Simulation summary

Within PBEsol, Hf₂AsTe₂ [R3̄m, rhombohedral] is found to have a formation energy from the elements of -0.93 eV per atom.
Within r²SCAN, In₅Pt₂Sc₄ [P2/m, monoclinic] is found to have an average volume per atom of 21.4 Å³ per atom.